Computed values

r²SCAN run on amorphous In-Ga-Zn oxide (In:Ga:Zn = 2:1:3), O atom (bonded to 2 In and 1 Zn; to 1 In, 1 Ga and 1 Zn without the defect; 2.88 Å from the defect) at an O vacancy (charge +2; the missing O was bonded to 1 Ga and 2 Zn; nearest metals Zn at 2.0 Å, Ga at 2.4 Å, Zn at 2.7 Å, Zn at 2.8 Å and Ga at 3.3 Å) (remark: not checked against measurements; a learned potential made the glass; includes a lasting rearrangement of the glass; without the cell's charged background, about 0.2 eV higher per unit of positive charge; with the core hole its sign may differ) finished: initial-state O 1s core-level shift (CLS) from the mean O binding energy in the defect-free film = -0.18 eV, initial-state O 1s core-level binding energy shift relative to the same atom in the defect-free structure = 0.10 eV
r²SCAN run on amorphous In-Zn oxide (In:Zn = 2:1), O atom (bonded to 3 In and 1 Zn; 2.99 Å from the defect) at an O vacancy holding one H (charge +1; as H on metal; the missing O was bonded to 3 In; nearest metals In at 2.0 Å, In at 2.3 Å, In at 2.4 Å, In at 3.1 Å and In at 3.2 Å) (remark: not checked against measurements; a learned potential made the glass; the structure isn't a minimum in HSE06; without the cell's charged background, about 0.2 eV higher per unit of positive charge; with the core hole its sign may differ) finished: initial-state O 1s core-level shift (CLS) from the mean O binding energy in the defect-free film = 0.52 eV, initial-state O 1s core-level binding energy shift relative to the same atom in the defect-free structure = 0.25 eV
r²SCAN run on amorphous In-Ga oxide (In:Ga = 2:1), O atom (bonded to 2 In and 1 Ga; 2.83 Å from the defect) at an O vacancy (charge 0; the missing O was bonded to 1 In and 2 Ga; nearest metals In at 1.8 Å, Ga at 1.8 Å, Ga at 2.7 Å, Ga at 3.0 Å and In at 3.6 Å) (remark: not checked against measurements; a learned potential made the glass; the structure isn't a minimum in HSE06; it may ionize in a larger cell; with the core hole its sign may differ) finished: initial-state O 1s core-level shift (CLS) from the mean O binding energy in the defect-free film = -0.48 eV, initial-state O 1s core-level binding energy shift relative to the same atom in the defect-free structure = 0.08 eV
r²SCAN run on amorphous In-Ga-Zn oxide (In:Ga:Zn = 1:4:1), O atom (bonded to 3 Ga; to 4 Ga without the defect; 3.37 Å from the defect) at an O vacancy holding one H (charge -1; as H on metal; the missing O was bonded to 2 Ga and 1 Zn; nearest metals Ga at 1.3 Å, Ga at 1.7 Å, Zn at 2.1 Å, Ga at 3.0 Å and Ga at 3.5 Å) (remark: not checked against measurements; a learned potential made the glass; metals trap two of the electrons, and in HSE06 such forms are almost never as stable as charge +1; without the cell's charged background, about 0.2 eV higher per unit of positive charge; with the core hole its sign may differ) finished: initial-state O 1s core-level shift (CLS) from the mean O binding energy in the defect-free film = 0.43 eV, initial-state O 1s core-level binding energy shift relative to the same atom in the defect-free structure = -0.33 eV